Simulation summary

## wurtzite AlN (P63mc), Ca on Al's site next to Ge on Al's site, charge -1, spin 1/2, about C1 symmetry, nucleus: Al with 4 N at 1.83 to 1.90 Å, 3.27 Å from the atom with the most spin
HSE06 hybrid DFT results
remark: this charge is never the stable one; the isotropic part lacks core polarization
smallest-magnitude principal value of the ²⁷Al hyperfine tensor: 24.0 MHz
intermediate-magnitude principal value of the ²⁷Al hyperfine tensor: 24.2 MHz
largest-magnitude principal value of the ²⁷Al hyperfine tensor: 31.1 MHz

## perovskite SrZrO3 with 1 Al for Zr and 1 Ta for Zr in 8 formula units, lowest arrangement found, stress-free, space group P-1, pseudocubic axes a ≤ b ≤ c
PBEsol on r2SCAN+rVV10 geometries results
remark: this method missed its lab check
electronic dielectric constant along a: 4.63
clamped-ion permittivity along the b axis: 4.63
optical-frequency dielectric constant for E ∥ c: 4.65